Ag₃F (#25) / r²SCAN / Ag-4d N(E_F) per eV per Ag atom 0.037 / F-2p N(E_F) per eV per F atom 0.051
BaPdGaAl (#160) / r²SCAN / Ba-5d N(E_F) per eV per Ba atom 0.83 / Pd-4d N(E_F) per eV per Pd atom 0.23 / Ga-4s N(E_F) per eV per Ga atom 0.042 / Ga-4p N(E_F) per eV per Ga atom 0.57 / Al-3p N(E_F) per eV per Al atom 0.52
La₅As₄Te (#71) / r2SCAN+rVV10 / La-5d N(E_F) per eV per La atom 0.36 / La-4f N(E_F) per eV per La atom 0.043 / As-4s N(E_F) per eV per As atom 0.001 / As-4p N(E_F) per eV per As atom 0.055 / Te-5s N(E_F) per eV per Te atom 0.001 / Te-5p N(E_F) per eV per Te atom 0.036
Y₄AsP₂ (#63) / r²SCAN / Y-4d N(E_F) per eV per Y atom 0.72 / As-4s N(E_F) per eV per As atom 0.006 / As-4p N(E_F) per eV per As atom 0.051 / P-3p N(E_F) per eV per P atom 0.054
Ca2Zn2Si3 (Cmcm) / r²SCAN / Ca-3d N(E_F) per eV per Ca atom 0.25 / Zn-3d N(E_F) per eV per Zn atom 0.007 / Si-3p N(E_F) per eV per Si atom 0.15
SrZn2Ga6 (P4/mmm) / r²SCAN / Sr-4d N(E_F) per eV per Sr atom 0.27 / Zn-3d N(E_F) per eV per Zn atom 0.011 / Ga-4s N(E_F) per eV per Ga atom 0.080 / Ga-4p N(E_F) per eV per Ga atom 0.27
SiSe (#5) / r2SCAN+rVV10 / Si-3p N(E_F) per eV per Si atom 0.025 / Se-4p N(E_F) per eV per Se atom 0.022
RhPd₁₅Cu₄ (#123) / r²SCAN / Rh-4d N(E_F) per eV per Rh atom 1.73 / Pd-4d N(E_F) per eV per Pd atom 1.11 / Cu-3d N(E_F) per eV per Cu atom 0.21